| crystal | system | method | remark | net spin on all the B atoms [electrons] | net spin on all the H atoms [electrons] | net spin on all the N atoms [electrons] | net spin on all the S atoms [electrons] |
|---|---|---|---|---|---|---|---|
| c-BN | S–H defect pair (S_{N}–Hᵢ), net charge +1, electron spin 1/2, roughly Cs local symmetry | DD-PBE0 on HSE06 geometries | this charge is never the stable one | 0.56 | 0.14 | 0.27 | 0.04 |